Computed values

* hafnium aluminum fluoride (HfAl2F8) (C2/m): DFT-r2SCAN volume 13.2 Å³ per atom
* intermetallic Nb2MoPt (P4/mmm): r²SCAN+SOC volume 16.7 Å³ per atom
* C2H4O2SSe (Pc), at 1.5 GPa: HSE06+D3(BJ) computed smallest direct gap 4.435 eV, hole mass (harmonic mean over directions) 1.345 m_e
* NaMnAsO4 (I-4): DFT-PBEsol bulk modulus 36 GPa
* strontium rhodium phosphide (Sr4Rh3P) (Pmm2): DFT-HSE06 volume 27.1 Å³ per atom
* intermetallic V4Pd (Fmmm), at 12 GPa: MACE-MPA-0 (machine-learned potential) bulk modulus 246 GPa
* intermetallic Ta3V2Al6 (Cmmm): DFT-r2SCAN energy of formation -0.19 eV per atom
* Cu2SiTe3 (Imm2): MACE-MPA-0 (machine-learned potential) energy of formation -0.10 eV per atom